Simulation summary

| Compound | Case | Method | Remark | Stable charge state across the 4H-SiC band gap [e] |
|---|---|---|---|---|
| regular O atom (as a self-trapping site) near the interface of SiO2 on the polar faces of 4H-SiC (model 3) | a-SiO₂, 1.1 Å from interface 1 with the Si-terminated (0001) face of 4H-SiC, 2-Si-bonded site | DFT-r2SCAN | one site in one model; shallow levels aren't counted | 0.00 |